Computed values

| Compound | Symmetry | Functional | Volume per atom [A^3/atom] |
|---|---|---|---|
| RbCoCrF6 | C2/m | r2SCAN+U | 15.2 |
| GaOTi3 | Cmcm, orthorhombic | r²SCAN | 13.4 |
| CaFeLaO6Ta | Pc, monoclinic | r2SCAN+U | 12.6 |
| C2O6SrZn | R-3, rhombohedral | r²SCAN | 11.6 |
| FeSi-type RuSi | P2_13, cubic | HSE06 | 12.8 |
| Mg3Ni8U | R3m, rhombohedral | r²SCAN | 13.3 |
| MnSi2Th | Cmcm, orthorhombic | r²SCAN | 18.4 |
| I2O6Zn | P2_1, monoclinic | r2SCAN+U+rVV10 | 14.2 |